formula; space group; theory; bulk modulus B [GPa]
Co21Cu6Al23Si4; No. 215; r²SCAN; 162
Ca12CoMn3Zr16O48; P1; r²SCAN; 143